1. an extra W atom in amorphous GeS2, charge 0, mean over cells: r²SCAN (remark: not checked against measurements; a learned potential made the glass; a saddle is unconfirmed; the guest binds to a flaw of the glass in some cells; a lower path may be missing) effective migration barrier over 10 Å, measured from the lowest site 4.76 eV